compound  space group  case  measured  method  remark  result
In3NPAs(010)  Cm, no. 8  8.1 Å thick film  -  HSE06+D3(BJ)  -  calculated E_g (direct) 1.587 eV
Cs2PtC2  P-3m1  (11-20) surface, 8.6 Å film  -  r²SCAN  -  electron affinity χ 1.25 eV
Sb2SeTe2  P1, no. 1  neutral Te antisite on the Sb site (site 1 of 4), 30-atom cell, chemical potentials of the pure elements  -  rev-vdW-DF2  doubtful: it includes the strain energy of another functional's geometry  E_form 0.89 eV
PdNb2S6  -  ultrathin sheet  -  r²SCAN  -  DOS near E_F (about ±0.4 eV) 0.127 states/eV per atom
InAlN2(11-20)  P3m1, no. 156  9.9 Å thick film  -  HSE06@PBE  -  ionization potential (IP) 6.07 eV
AlGa2BN4  Amm2, no. 38  -  -  GGA-PBEsol  -  reciprocal of the direction-averaged inverse hole effective mass 0.471 mₑ; largest normal-mode wavenumber at the simulation cell's Brillouin-zone center 826.6 cm^-1
AgNiCuAl  P4mm  (110) surface, 8.2 Å film  -  r²SCAN  -  E_vac − E_F 4.53 eV
Sc2InGaO6  R3, no. 146  neutral In antisite on the Sc site (site 1 of 2), 40-site supercell  -  HSE  -  calculated widest gap in the density of states around E_F 4.807 eV; calculated energy gap between occupied and unoccupied states 4.807 eV
SnSiC2  P3m1  Bi substituting for Sn (site 3 of 3), 16.7% Bi  -  PW91  -  net μ_spin per cell 1 μB; maximum spin magnetic moment on a single atom 0.612 μB
ZrNiSi2  Pmn21  (100) surface, 3.8 Å film  -  PET-OMat-S (machine-learned potential)  -  surface energy 1.44 J/m2
HfTa4C5  C2/m  -  -  GGA-PBEsol  -  formation energy -0.77 eV atom⁻¹
3R-MoS2  R3m, no. 160  ultrathin sheet, layer count 1  MoS2 (P63/mmc): electron affinity 4 eV  r²SCAN  -  electron affinity χ 4.21 eV
ferroelectric LiTaO3(11-20)  -  7.7 Å thick film  -  GGA-PBE  -  ionization potential (IP) 6.89 eV
Ga2NP  R3m  neutral Li interstitial, 28-atom cell, from the pure elements  -  optB88-vdW  doubtful: it includes the strain energy of another functional's geometry  E_form 0.52 eV
Ga4TeSSe2  P3m1  Sb substituting for S, 1 in 4  -  LDA  doubtful  net μ_spin per cell 0.002 μB; maximum spin magnetic moment on a single atom 0.000 μB
In2AlAs3  I-4m2, no. 119  Te replacing As (next to 2 Al and 2 In), 6.67% Te doping  -  r²SCAN  -  lattice constant a 4.247 angstrom; length of lattice vector c 18.07 angstrom; average distance from the dopant site to its 4 nearest neighbors 2.818 angstrom; relative change in mean atomic volume 2.660 %